First-principles data

YRu<sub>3</sub>Si<sub>2</sub> (P6/mmm), biaxially strained by -3% in the (0001) plane, cell otherwise fixed | DFT-PBEsol | mean nearest-neighbor separation: 2.489 Å | shortest bond length from Si to its first coordination sphere: 2.372 Å | maximum first-shell Si–neighbour separation r<sub>max</sub>: 2.372 Å
awaruite (Ni<sub>3</sub>Fe), biaxially strained by +3% in the (001) plane, cell otherwise fixed | DFT-PBEsol | mean nearest-neighbor separation: 2.503 Å | shortest bond length from Ni to its first coordination sphere: 2.503 Å | maximum first-shell Ni–neighbour separation r<sub>max</sub>: 2.539 Å
B<sub>2</sub>SbAs (P-4m2), with the lattice vectors of B<sub>2</sub>SbP | DFT-PBEsol | mean nearest-neighbor separation: 2.081 Å | ⟨d⟩ from the As site to its 4 NNs: 2.049 Å
Ag<sub>2</sub>ZnPbS<sub>4</sub> (I-42m), biaxially strained by +2.4% in the (100) plane, cell otherwise fixed | DFT-PBE | mean nearest-neighbor separation: 2.483 Å | shortest bond length from S to its first coordination sphere: 2.412 Å | maximum first-shell S–neighbour separation r<sub>max</sub>: 2.638 Å
MnZnSb<sub>2</sub>O<sub>7</sub> (C2), +1.6% strain along [010], no Poisson relaxation | DFT-PBE | mean nearest-neighbor separation: 1.965 Å | shortest bond length from Sb to its first coordination sphere: 1.922 Å | maximum first-shell Sb–neighbour separation r<sub>max</sub>: 2.089 Å
Ag<sub>2</sub>Se (I4/mmm), biaxially strained by +1% in the (001) plane, cell otherwise fixed | DFT-PBE | mean nearest-neighbor separation: 2.808 Å | shortest bond length from Ag to its first coordination sphere: 2.808 Å | maximum first-shell Ag–neighbour separation r<sub>max</sub>: 2.808 Å
CdPSe<sub>3</sub> (R-3), biaxially strained by +2% in the (0001) plane, cell otherwise fixed | r2SCAN+D3(BJ) | mean nearest-neighbor separation: 2.329 Å | shortest bond length from Cd to its first coordination sphere: 2.852 Å | maximum first-shell Cd–neighbour separation r<sub>max</sub>: 2.887 Å
t-HfO<sub>2</sub> | DFT-PBEsol (remark: doubtful) | mean nearest-neighbor separation: 2.057 Å | ⟨d⟩ from the Hf site to its 4 NNs: 2.057 Å
FeF<sub>3</sub> (Pm-3m), biaxially strained by +1.6% in the (001) plane, cell otherwise fixed | DFT-PBEsol | mean nearest-neighbor separation: 1.946 Å | shortest bond length from Fe to its first coordination sphere: 1.930 Å | maximum first-shell Fe–neighbour separation r<sub>max</sub>: 1.961 Å
TiSSe, freestanding sheet, biaxially strained in plane by +1% | DFT-PBEsol | mean nearest-neighbor separation: 2.449 Å | out-of-plane distance between the outermost atoms: 2.946 Å | shortest bond length from S to its first coordination sphere: 2.393 Å | maximum first-shell S–neighbour separation r<sub>max</sub>: 2.393 Å
RuPdNi<sub>2</sub>Si<sub>4</sub> (Pm), +2.25% strain along [010], no Poisson relaxation | DFT-PBEsol | mean nearest-neighbor separation: 2.344 Å | shortest bond length from Ni to its first coordination sphere: 2.333 Å | maximum first-shell Ni–neighbour separation r<sub>max</sub>: 2.467 Å
CoSb2 (Pnnm), +2% uniaxial strain along [010], other dimensions held | DFT-PBEsol | mean nearest-neighbor separation: 2.534 Å | shortest bond length from Co to its first coordination sphere: 2.534 Å | maximum first-shell Co–neighbour separation r<sub>max</sub>: 2.551 Å
ScBN<sub>2</sub> (C2/m), with the lattice vectors of AlBN<sub>2</sub> | rVV10 | mean nearest-neighbor separation: 1.584 Å | ⟨d⟩ from the Sc site to its 3 NNs: 2.036 Å
Ga<sub>2</sub>PSb (P-4m2), biaxially strained by +2.4% in the (001) plane, cell otherwise fixed | DFT-PBE | mean nearest-neighbor separation: 2.538 Å | shortest bond length from Sb to its first coordination sphere: 2.668 Å | maximum first-shell Sb–neighbour separation r<sub>max</sub>: 2.668 Å
SrGaGeH (P3m1) | DFT-PBEsol (remark: doubtful) | mean nearest-neighbor separation: 2.135 Å
Hf<sub>3</sub>TiTe<sub>8</sub> (P2/m), biaxially strained by +1.5% in the (001) plane, cell otherwise fixed | PBE+D3(BJ) | mean nearest-neighbor separation: 2.840 Å | shortest bond length from Ti to its first coordination sphere: 2.795 Å | maximum first-shell Ti–neighbour separation r<sub>max</sub>: 2.801 Å
BaAs2 (P6/mmm), on the lattice of BaSi2 | DFT (r2SCAN) | mean nearest-neighbor separation: 2.747 Å | ⟨d⟩ from the As site to its 3 NNs: 2.375 Å
Co3Ni3Sb2 (P4mm), +1% uniaxial strain along [100], other dimensions held | DFT-PBEsol | mean nearest-neighbor separation: 2.577 Å | shortest bond length from Co to its first coordination sphere: 2.563 Å | maximum first-shell Co–neighbour separation r<sub>max</sub>: 2.610 Å
Ga₂AlSb₃ (I-4m2), on the lattice of Ga2AlBi3 | DFT-PBEsol | mean nearest-neighbor separation: 2.743 Å | ⟨d⟩ from the Sb site to its 4 NNs: 2.745 Å
NiAuSn<sub>8</sub> (C222), biaxially strained by +2.4% in the (100) plane, cell otherwise fixed | DFT-PBEsol | mean nearest-neighbor separation: 2.741 Å | shortest bond length from Ni to its first coordination sphere: 2.710 Å | maximum first-shell Ni–neighbour separation r<sub>max</sub>: 2.740 Å
Pd<sub>2</sub>SeTe (P-6m2), biaxially strained by +2% in the (11-20) plane, cell otherwise fixed | DFT-PBE | mean nearest-neighbor separation: 2.763 Å | shortest bond length from Pd to its first coordination sphere: 2.755 Å | maximum first-shell Pd–neighbour separation r<sub>max</sub>: 2.961 Å
W<sub>2</sub>Se<sub>3</sub>S (Cm), biaxially strained by +3% in the (100) plane, cell otherwise fixed | PBE+D3(BJ) | mean nearest-neighbor separation: 2.491 Å | shortest bond length from Se to its first coordination sphere: 2.551 Å | maximum first-shell Se–neighbour separation r<sub>max</sub>: 2.567 Å
MgGaCH (P4/mmm), on the lattice of MgAlCH | DFT-PBEsol | mean nearest-neighbor separation: 2.137 Å | ⟨d⟩ from the Ga site to its 6 NNs: 2.145 Å
Ca2TiSnO6 (I4/m), on the lattice of Sr2TiSnO6 | DFT-PBEsol | mean nearest-neighbor separation: 2.087 Å | ⟨d⟩ from the Ca site to its 12 NNs: 2.822 Å
FeB-type TiSi, +1.6% strain along [010], no Poisson relaxation | DFT (r2SCAN) | mean nearest-neighbor separation: 2.491 Å | shortest bond length from Si to its first coordination sphere: 2.410 Å | maximum first-shell Si–neighbour separation r<sub>max</sub>: 2.752 Å
LiHg<sub>3</sub> (P6<sub>3</sub>/mmc), biaxially strained by +3.6% in the (0001) plane, cell otherwise fixed | DFT-PBEsol | mean nearest-neighbor separation: 3.004 Å | shortest bond length from Li to its first coordination sphere: 3.004 Å | maximum first-shell Li–neighbour separation r<sub>max</sub>: 3.234 Å
ZrSnSe<sub>4</sub>, freestanding sheet, with the lattice vectors of ZrTiSe<sub>4</sub> | DFT-PBEsol | mean nearest-neighbor separation: 2.660 Å | out-of-plane distance between the outermost atoms: 3.346 Å | ⟨d⟩ from the Sn site to its 6 NNs: 2.688 Å
CdHgZnS<sub>3</sub> (Imm2), +6.75% shear, axes [001] and [100] | DFT (LDA) | mean nearest-neighbor separation: 2.408 Å | shortest bond length from S to its first coordination sphere: 2.312 Å | maximum first-shell S–neighbour separation r<sub>max</sub>: 2.518 Å
FeNi<sub>3</sub>B<sub>3</sub> (Cc), biaxially strained by +1.6% in the (001) plane, cell otherwise fixed | DFT-PBE | mean nearest-neighbor separation: 1.999 Å | shortest bond length from Fe to its first coordination sphere: 2.047 Å | maximum first-shell Fe–neighbour separation r<sub>max</sub>: 2.177 Å
GeSnS<sub>2</sub>Se<sub>2</sub>, freestanding sheet, ε = +2.4% along the shortest lattice translation, zero transverse strain | DFT (r2SCAN) | mean nearest-neighbor separation: 2.503 Å | out-of-plane distance between the outermost atoms: 3.083 Å | shortest bond length from S to its first coordination sphere: 2.401 Å | maximum first-shell S–neighbour separation r<sub>max</sub>: 2.593 Å
GaBS<sub>2</sub> (P-6m2), biaxially strained by +2.4% in the (0001) plane, cell otherwise fixed | rev-vdW-DF2 | mean nearest-neighbor separation: 2.100 Å | shortest bond length from S to its first coordination sphere: 2.107 Å | maximum first-shell S–neighbour separation r<sub>max</sub>: 2.286 Å
Ge<sub>4</sub>S<sub>2</sub>SeTe (Pm), +2% strain along [100], no Poisson relaxation | rev-vdW-DF2 | mean nearest-neighbor separation: 2.507 Å | shortest bond length from Se to its first coordination sphere: 2.602 Å | maximum first-shell Se–neighbour separation r<sub>max</sub>: 2.617 Å